Ir₆CoGa₅ [Immm], (0 0 1) slab, film thickness 19.1 Å by LDA -> work function Φ 5.24 eV
RhNi₃Pt [Cm] by PBEsol -> net magnetic moment μ 0.56 μB per atom